(0001)-oriented Cl1 Cs1 O3 surface (space group R3m); r2SCAN; surface formation energy: 0.1 J/m²
(110)-oriented As1 Rb3 S3 surface (space group P2₁3); r2SCAN; surface formation energy: 0.2 J/m²
(331)-oriented Co1 Hf2 surface (space group Fd-3m), without spin polarization; r2SCAN; surface formation energy: 2.1 J/m²
(331)-oriented Bi1 Zr8 surface (space group Cmcm); r2SCAN; surface formation energy: 1.4 J/m²